Simulation summary

A nitrogen–nitrogen defect pair (N_O–N_O) in InGaZnO4 (P2/m) (host with Ga and Zn in rows, net charge +1, approximately C2h but strictly Ci) was studied in DFT (r2SCAN) (remark: the defect has a further local mode, which wasn't calculated), where its N–N bond length at the defect equals 1.416 angstrom and its total spin magnetic moment equals 1 μ_B.